Simulation summary

compound  space group  method  remark  result
PbCdSe2  Pmc21  GLLB-SC  -  harmonic mean of the directional hole effective masses 0.648 m₀
HfSn2S5Se  #156  rVV10  -  harmonic mean of the directional hole effective masses 0.592 m₀; G_VRH 20.91 GPa; aggregate Young's modulus Y (VRH) 52.72 GPa; C11 119.4 GPa; C12 30.18 GPa
CaAgGaSe2S  P1  GGA-PBEsol  -  harmonic mean of the directional hole effective masses 0.985 m₀
Rb2AuI  R-3m  LDA  doubtful  harmonic mean of the directional hole effective masses 0.881 m₀
MgBe2Te3  #9  r²SCAN  -  harmonic mean of the directional hole effective masses 0.347 m₀; G_VRH 27.45 GPa; aggregate Young's modulus Y (VRH) 69.79 GPa; polycrystalline Poisson's ratio ν (Hill average) 0.271; polycrystalline longitudinal sound velocity 4.399 km s⁻¹
BaAlGaSe4  #40  MVS  -  harmonic mean of the directional hole effective masses 0.780 m₀
Rb2NaLiBr4  #99  WC  -  harmonic mean of the directional hole effective masses 0.941 m₀; ω_max(Γ) of the simulation cell 335.3 cm-1
SrSeF6  #12  HSE  doubtful  harmonic mean of the directional hole effective masses 1.307 m₀
CaPbHfZrO6  #8  r2SCAN+rVV10  -  harmonic mean of the directional hole effective masses 1.758 m₀
In4AlSb5  #160  OFR2  doubtful: the gap is so narrow that the bands may be inverted  harmonic mean of the directional hole effective masses 0.046 m₀
MgPb3S2Se2  #166  r²SCAN  -  harmonic mean of the directional hole effective masses 0.214 m₀
InAl2SeS2  #12  rVV10  -  harmonic mean of the directional hole effective masses 0.964 m₀; G_VRH 13.67 GPa; aggregate Young's modulus Y (VRH) 35.19 GPa; ω_max(Γ) of the simulation cell 454.7 cm-1; energy relative to the composition-weighted average of InAl2S3 and InAl2Se3 in their C2/m forms -5.726 meV atom⁻¹; polycrystalline Poisson's ratio ν (Hill average) 0.287
SrMg2Se3  #71  GGA-PBEsol  -  harmonic mean of the directional hole effective masses 0.349 m₀; G_VRH 28.98 GPa; aggregate Young's modulus Y (VRH) 73.96 GPa; polycrystalline Poisson's ratio ν (Hill average) 0.276; polycrystalline longitudinal sound velocity 4.622 km s⁻¹
Ca2Bi2O7  C2/m  r²SCAN  doubtful  harmonic mean of the directional hole effective masses 2.630 m₀
Sn2GeSiO8  #35  r²SCAN  -  harmonic mean of the directional hole effective masses 1.520 m₀
RbNaCdS2  #119  EV93  -  harmonic mean of the directional hole effective masses 1.019 m₀
Pb3GeS3Se  #160  r²SCAN  -  harmonic mean of the directional hole effective masses 0.157 m₀
Sr2AlO3H  #107  r2SCAN+rVV10  -  harmonic mean of the directional hole effective masses 1.237 m₀
B4AsP3  #215  GLLB-SC  -  harmonic mean of the directional hole effective masses 0.298 m₀
Na3VS3Se  R3m  vdW-DF3-opt1  doubtful  harmonic mean of the directional hole effective masses 4.558 m₀
MnGa2S2Se2  #1  GGA-PBEsol  -  harmonic mean of the directional hole effective masses 0.424 m₀; G_VRH 21.45 GPa; aggregate Young's modulus Y (VRH) 54.53 GPa; highest spin moment of any atom 4.102 Bohr magnetons; polycrystalline Poisson's ratio ν (Hill average) 0.271; polycrystalline longitudinal sound velocity 3.948 km s⁻¹
Li2AcBSe4  #121  GGA-PBEsol  -  harmonic mean of the directional hole effective masses 0.574 m₀; G_VRH 29.11 GPa; aggregate Young's modulus Y (VRH) 74.37 GPa; C11 100.0 GPa; C12 36.41 GPa; C13 38.54 GPa
Y2ZnGeN4  #82  LDA  -  harmonic mean of the directional hole effective masses 1.947 m₀; G_VRH 35.83 GPa; aggregate Young's modulus Y (VRH) 99.25 GPa; C11 194.6 GPa; C12 128.1 GPa
magnesium germanium nitride  #166  GGA-PBEsol  doubtful: the gap is so narrow that the bands may be inverted  harmonic mean of the directional hole effective masses 0.979 m₀
Ca2MgPAs  Cmc21  LDA  -  harmonic mean of the directional hole effective masses 3.068 m₀
CuInCl4  #82  vdW-DF3-opt2  doubtful  harmonic mean of the directional hole effective masses 5.005 m₀
RbKAuAs  #11  MS2  doubtful  harmonic mean of the directional hole effective masses 1.829 m₀
MgTl2O2  #166  rev-vdW-DF2  -  harmonic mean of the directional hole effective masses 0.664 m₀; G_VRH 20.33 GPa; aggregate Young's modulus Y (VRH) 52.61 GPa; C11 122.3 GPa; C12 44.04 GPa
Cu2InAlO4  C2/m  LDA  doubtful  harmonic mean of the directional hole effective masses 2.899 m₀
MgCd4SSe4  #44  WC  -  harmonic mean of the directional hole effective masses 0.258 m₀
BaCaLaNbO6  #82  WC  doubtful  harmonic mean of the directional hole effective masses 2.474 m₀
LiLaAg2P2  #164  r²SCAN  -  harmonic mean of the directional hole effective masses 0.233 m₀